Simulation summary

- Co12NiPd3 (P-6m2): PET-OMat-S (machine-learned potential) G$_H$ 84.49 GPa, VRH Young's modulus 218.7 GPa, c$_{11}$ 305.6 GPa, c$_{12}$ 130.2 GPa, c$_{13}$ 99.01 GPa, c$_{33}$ 325.1 GPa
- monoclinic Al3 Ga1 Pt2 Si2 Sr2 (C2): PET-OMat-S (machine-learned potential) G$_H$ 42.93 GPa, VRH Young's modulus 110.1 GPa, highest phonon frequency at q = 0 for the cell used in the calculation 331.8 cm⁻¹, mixing energy relative to SrPtAl$_2$Si and SrPtGa$_2$Si in the I4mm structure 1.749 meV atom⁻¹, ν$_{VRH}$ 0.282, longitudinal sound velocity v$_l$ (polycrystalline) 4.693 km s⁻¹
- Ga2Se5 (C2/m): PET-OMAD-S+D3(BJ) (machine-learned potential) G$_H$ 20.89 GPa, VRH Young's modulus 51.76 GPa, ν$_{VRH}$ 0.239
- tetragonal Ba1 P2 Rh1 Ti1 (I-4m2): PET-MAD-S 1.6 (machine-learned potential) G$_H$ 34.98 GPa, VRH Young's modulus 90.73 GPa, c$_{11}$ 135.3 GPa, c$_{12}$ 55.94 GPa, c$_{13}$ 48.39 GPa, c$_{33}$ 101.9 GPa